Calculated properties

- PdSnF₆ in P-31c: DFT-r2SCAN sizes of spin moments (with spin-orbit coupling, Pd) 1.45 μB
- Rb3Y2UTe6 in C2/m: r2SCAN+rVV10 sizes of spin moments (with spin-orbit coupling, U) 2.69 μB, net spin moment (with spin-orbit coupling) 2.89 μB per formula unit
- PbNiPdO4 in Imma: r2SCAN+U sizes of spin moments (with spin-orbit coupling, Ni) 1.70 μB
- GdPoCl in P4/nmm: r2SCAN+rVV10 sizes of spin moments (with spin-orbit coupling, Gd) 6.99 μB
- Cs₂CrIF₆ in I4/mmm: r2SCAN+U sizes of spin moments (with spin-orbit coupling, Cr) 2.37 μB, net spin moment (with spin-orbit coupling) 3.00 μB per formula unit
- Y₂CoIrB₂N₂ in P-4m2: DFT-r2SCAN sizes of spin moments (with spin-orbit coupling, Co) 0.28 μB, net spin moment (with spin-orbit coupling) 0.23 μB per formula unit
- Tl₃Cr₂Cl₉ in P6₃/mmc: r2SCAN+U+rVV10 sizes of spin moments (with spin-orbit coupling, Cr) 2.67 μB
- CrNpMoO6 in P-31c: r2SCAN+U sizes of spin moments (with spin-orbit coupling, Cr) 2.39 μB, sizes of spin moments (with spin-orbit coupling, Np) 1.35 μB, sizes of spin moments (with spin-orbit coupling, Mo) 1.73 μB, net spin moment (with spin-orbit coupling) 6.92 μB per formula unit